Simulation summary

RPBE predicts that a single Cu adatom on the Co(0001) surface whose outermost layer is one-quarter Sb (remark: the added element's arrangement is assumed) has a shortest interatomic distance to Co at the equilibrium adsorption site (lowest in energy) of 2.48 Å, a vertical distance above the outermost atom of the clean surface, at the minimum-energy site of 1.04 Å, a Bader charge at the lowest-energy site of 0.05 e and an unsigned Hirshfeld spin moment of the adatom in its ground-state adsorption site of 0.07 μ_B.